DFT results

Within r2SCAN, MnFeRuAl in F-43m is found to have a logarithmic volume derivative of the magnetic moment of 1.45 and a bulk modulus under hydrostatic loading of 152 GPa. Co3W in I4/mmm, no. 139 was studied in r2SCAN, where its smallest cobalt–cobalt separation d_min equals 2.53 angstrom and its first-neighbor distance r(W–Co) equals 2.53 angstrom.